First-principles data

Q: What does r2SCAN meta-GGA give for a molybdenum dopant on an indium site (MoIn) (site 1 of 2) in InSb-IV (No. 63) (substitution level 1/12) (remark: doubtful: it includes the strain energy of another functional's geometry)?
A: The substitution energy is 2.13 eV.

Task: estimate the DFT (PBEsol) result for tetragonal VMn5Ga4 (No. 123).
Answer: net magnetic moment 0.81 μB/atom

Q: What does r2SCAN+D3(BJ) give for a 2D form of monoclinic Hf3TiS3Se5 (No. 6) (2-layer-thick film)?
A: The cleavage energy is 0.38 J/m2.

Task: estimate the vdW-DF-cx result for tetragonal Pt5Zn (No. 123).
Answer: density of states within about 0.2 eV of the Fermi level 1.272 states/eV per atom

Task: estimate the MACE-MPA-0 (machine-learned potential) result for orthorhombic AlBiO4(100) (No. 65) (t_film = 9.7 Å).
Answer: surface energy 1.04 J/m2

Task: estimate the r2SCAN+D3(BJ) result for orthorhombic InSb3S6 (No. 36) (remark: doubtful).
Answer: mean electron effective mass 0.75 m_e

Q: What does DFT (PBEsol) give for orthorhombic BaSrVO4 (No. 63)?
A: The volume is 13.7 Å³/atom.

Task: estimate the r2SCAN meta-GGA result for tetragonal Nb6PtGa(100) (No. 139) (t_film = 4.8 Å).
Answer: surface energy 2.06 J/m2

Q: What does HSE06 hybrid DFT give for a neutral titanium-on-rhodium antisite (TiRh) in trigonal TiRhP (No. 157) (supercell size: 27 atoms, reference: pure elements) (remark: doubtful: it includes the strain energy of another functional's geometry)?
A: The formation energy is 0.46 eV.

Task: estimate the GAM result for a (100) film of BaPt2Zn4 (about 8 Å thick (on the ordered crystal's own axes)).
Answer: work function 3.77 eV

Q: What does r2SCAN meta-GGA give for cubic Cs2KVCl6 (No. 225)?
A: The spin polarisation near the Fermi level is 100 % and the largest spin moment on one atom is 1.910 μB.

Q: What does SG4 give for a neutral platinum-on-tungsten antisite (PtW) in rhombohedral WPt5 (No. 155) (Pt-rich environment, 24 atoms per supercell) (remark: doubtful: it includes the strain energy of another functional's geometry)?
A: The formation energy is -0.08 eV.

Task: estimate the rSCAN result for tetragonal Ta5NbSi4 (No. 83) (remark: doubtful: it includes the strain energy of another functional's geometry).
Answer: energy of mixing from Nb3Si2 and Ta3Si2 in the P4/mbm structure 10.16 meV/atom

Task: estimate the HSE06 hybrid DFT result for orthorhombic Ge3Si(010) (No. 25) (H-capped slab of thickness 6.5 Å).
Answer: calculated band gap 1.47 eV

Q: What does HISS give for HfLi3AuHg (P3m1)?
A: The density of states within about 0.4 eV of the Fermi level is 0.431 states/eV per atom.

Q: What does r2SCAN+D3(BJ) give for a neutral sulfur vacancy (VS) (site 1 of 10) in rhombohedral Nb4MoS10 (No. 160) (supercell size: 45 atoms, reference: pure elements)?
A: The formation energy is 2.56 eV.

Task: estimate the r2SCAN+SOC result for Al substituting for Cu in Pt7Cu (Fm-3m) (1 in 4).
Answer: density of states within about 0.4 eV of the Fermi level 1.007 states/eV per atom

Q: What does SOGGA give for monoclinic W4Ni3(010) (No. 8) (t_film = 4.0 Å) (remark: doubtful: it includes the strain energy of another functional's geometry)?
A: The surface energy is 3.08 J/m2.

Task: estimate the DFT-LDA result for tetragonal Hf2ZnIn(110) (No. 123) (t_film = 6.4 Å).
Answer: calculated band gap 0.00 eV

Q: What does HSE06+D3 give for a 2D form of monoclinic Ge2PtS2Te2 (No. 12) (3-layer-thick film)?
A: The mean distance to the nearest neighbour is 2.432 Å, the height between the outermost atoms is 21.90 Å and the mean spacing of the layers is 7.976 Å.

Q: What does r2SCAN meta-GGA give for a (110)-oriented film of CaSc4Pd5 (ca. 9 Å thick, in the ordered crystal's own setting, outermost Ca sites occupied by Ba)?
A: The density of states within about 0.2 eV of the Fermi level is 0.620 states/eV per atom.

Task: estimate the DFT-LDA result for orthorhombic FePd3Cu(100) (No. 63) (t_film = 3.9 Å) (remark: doubtful).
Answer: spin polarisation near the Fermi level -59.89 %

Q: What does r2SCAN meta-GGA give for a germanium dopant on an aluminum site (GeAl) in monoclinic In2AlAs3 (No. 8) (substitution level 1/5)?
A: The lattice constant a is 7.326 Å, the lattice constant b is 12.70 Å, the lattice constant c is 4.222 Å, the mean distance from the doped site to its 4 nearest neighbours is 2.516 Å and the change in volume per atom is 1.272 %.

Task: estimate the BEEF-vdW result for Ti2Ag5 (I4/mmm) (remark: doubtful: it includes the strain energy of another functional's geometry).
Answer: formation energy 0.00 eV/atom